crystal	space group	system	theory	energy relative to the unstrained structure [meV per atom]	σ_uniaxial (tensile > 0) [GPa]
InGa₂P₃	P3m1, #156	under uniaxial strain of -3% in the [0001] direction	PET-OMat-S (machine-learned potential)	8.217	-3.833